Within r²SCAN+rVV10 with HSE06 band edges, Ba2ZnO3(001) [C2/c]/BaSrTi2O6(110) [I4mm] [perovskite (100)] is found to have a valence offset (film less substrate) of -0.43 eV and a conduction offset (film less substrate) of 0.74 eV.